First-principles data

According to DD-RSH-CAM, Sr on In's site in InAl3P4 (P-43m) (an ordered alloy) (remark: this method missed its lab check on levels) has a no-phonon line energy for electron trapping by the defect in charge state 0 of 1.78 eV, a relaxation energy for electron capture in charge state 0 of 0.26 eV, an average vibrational quantum for electron capture by a centre of charge 0 of 32 meV, a lower bound on the HR factor for electron capture at charge 0 of 8.1, a classical CC-diagram barrier to nonradiative electron trapping by a defect of charge 0 of 2.20 eV and a vertical emission energy for radiative electron capture by the 0 state of 1.52 eV.
At the r2SCAN+rVV10 level, a free-standing (10-10) film of 12 cation layers cut from α (corundum, R-3c) Al2O3 (indexed on a 4.8 × 4.8 × 13.0 Å cell, with 2 × (3 O replaced by 2 N) on each face per 62 Å² cell) (remark: not checked against measurements) shows a mean Bader charge of the cations in cation layer 1, counted inward from the surface and averaged over the two faces of 2.41 e, a mean Bader charge of the cations in cation layer 2, counted inward from the surface and averaged over the two faces of 2.46 e, a mean Bader charge of the cations in cation layer 3, counted inward from the surface and averaged over the two faces of 2.49 e, a mean Bader charge of the cations in cation layer 4, counted inward from the surface and averaged over the two faces of 2.52 e, a mean Bader charge of the cations in cation layer 5, counted inward from the surface and averaged over the two faces of 2.52 e and a mean Bader charge of the cations in cation layer 6, counted inward from the surface and averaged over the two faces of 2.52 e.
According to r2SCAN molecular dynamics, the recoil ejection of CuCl from the surface of Cu(100), with half a layer of Cl in fourfold hollows (c(2×2)) (kick along the outward normal to the group CuCl as a whole with ligands that it shared with its neighbours, which has 8 Cu-Cu, 1 Cu-Cl and 3 Cl-Cu bonds to the surface and whose Cu lies 1.66 Å below the highest atom, 1.01 nm² cell at 0 K, one trajectory after a recoil of 6.222 eV) has a CuCl height at 15.7 fs relative to its initial position of 0.53 Å, a CuCl height at 32.33 fs relative to its initial position of 1.05 Å, a CuCl height at 49.31 fs relative to its initial position of 1.52 Å, a CuCl height at 70.59 fs relative to its initial position of 2.07 Å, a CuCl height at 88.41 fs relative to its initial position of 2.51 Å and a CuCl height at 111.53 fs relative to its initial position of 3.04 Å.
At the HSE06 on r2SCAN geometries level, an O atom (bonded to 2 Ga and 1 Zn; 3.50 Å from the defect) at interstitial H (charge -1; as H on metal; nearest metals Ga at 1.6 Å, Zn at 2.4 Å, Ga at 2.8 Å, Zn at 2.9 Å and Ga at 3.0 Å) in amorphous 1:4:1 indium-gallium-zinc oxide (remark: such values missed their lab check; a learned potential made the glass; usually not the lowest form at this charge) shows a ¹⁷O NMR quadrupolar coupling parameter C_Q of 5.78 MHz.
According to r²SCAN, a lithium–tin defect pair (LiGa–SnGa) in monoclinic gallium sesquioxide (in its lowest form at each charge) (remark: the supercell may bias an open shell's anisotropy; not checked against measurements) has a dE_f/dε_∥ ((001) biaxial strain, tension positive, charge state +1, EF = E_VBM) of -177 meV/% and a linear coefficient of E_f(ε) for uniaxial stress in the [100] direction, ε > 0 in tension, charge state +1, εF at the VBM of -77 meV/%.
At the r2SCAN+rVV10//rev-vdW-DF2 level, the surface reaction SiH4(ads) + F(ads) → SiH3(ads) + HF(ads) on Rh(111) bearing 11.9 preadsorbed F per nm² (1.01 nm² cell) (remark: the same calculation in rev-vdW-DF2 missed its lab check on clean surfaces' barriers; it may split as it lands; a lower path, on which other bonds change too, may exist; the slab's lower magnetic state isn't used) shows an energy barrier measured from the isolated adsorbed reactants of 0.73 eV.
According to r2SCAN+rVV10, isolated Mg(ads) at step B (triangular microfacet) of Ti(0001) (remark: this method missed its lab check on barriers) has an energy barrier for hops parallel to the step, at its lower edge of 0.151 eV, a step-descent barrier by hopping, from the upper step edge of 0.740 eV and an activation energy for step descent via the exchange mechanism, starting at the upper edge of 0.506 eV.
At the r2SCAN on HSE06 geometries level, an oxygen–silicon defect pair (ON–SiAl) in w-aluminium nitride (charge -1, spin 1/2, about Cs symmetry, nucleus: Al with 4 N at 1.87 to 1.91 Å, 5.13 Å from the atom with the most spin, mean of 2 alike) (remark: the isotropic part lacks core polarization) shows a ²⁷Al isotropic hyperfine coupling constant of 20.5 MHz and a b(²⁷Al) = (A∥ − A_iso)/2 of 0.92 MHz.